First-principles data

PBEsol ΔSCF on r²SCAN+rVV10 geometries predicts that a Cl atom (bonded to Hf of the surface; accepting an H bond from O) of reacted AlCl3 (split into AlCl2 (on Hf and O) and Cl (on Hf)) on hydroxylated m-HfO₂(001) at a bridging OH coverage of 7.6 nm⁻² (at a coverage of 0.95/nm²) (remark: not checked against measurements; other products may be lower) has a Cl 2p3/2 binding energy shift relative to Cl bonded to Al in gas-phase AlCl₃ of -3.71 eV.
rev-vdW-DF2 predicts that an ordered monolayer of the carboxylic acid C5H10O2 (R-COOH → RCOO* + ½ H2, R = butyl) on bare ZrN(100) (4.77 molecules per nm², 1 per cell) (remark: this kind of calculation missed its lab check) has a d_SAM (top uncoated-surface atom to top adsorbate atom, excl. H) of 7.1 Å.
LC-ωPBE-D3(BJ)/SMD//B3LYP-D4 gives the aqueous hydrolysis of the silicon model compound Si(OH)₃-SiF₃ at the Si-Si bond (associative pathway in pure water, 3 extra explicit H2O) (remark: this method missed its lab check) a free energy of the pre-reaction complex with respect to the isolated reactants at 25 °C of 5.2 kJ mol⁻¹, a ΔG of TS1 for Si-O bond formation at 25 °C with respect to the separate reactants of 35.6 kJ mol⁻¹, a G(first intermediate, adduct) − G(separated reactants) at 25 °C of 32.1 kJ mol⁻¹, a ΔG(TS2) vs. separated reactants (Si-Si breaks, H transfer, 25 °C) of 65.6 kJ mol⁻¹, a free energy of intermediate 2, with the bond cleaved and a new group on the centre, relative to the isolated reactants at 25 °C of 32.1 kJ mol⁻¹ and a Gibbs energy ΔG of transition state 3 (hydrogen transfer step) with respect to infinitely separated reactants at 25 °C of 26.3 kJ mol⁻¹.
RPBE//rev-vdW-DF2 gives the reaction Mo(N(CH3)2)4(g) + 4 NH3(g) → Mo(s) + 8 HCN(g) + 14 H2(g) (remark: this method missed its lab check, putting depositions too far uphill) a ΔEel for the reaction of 14.67 eV, a reaction free energy ΔG(T = 200 °C, pi = 1 bar for each gas) of 0.44 eV, a reaction free energy ΔG(T = 300 °C, pi = 1 bar for each gas) of -1.83 eV and a reaction free energy ΔG(T = 400 °C, pi = 1 bar for each gas) of -4.14 eV.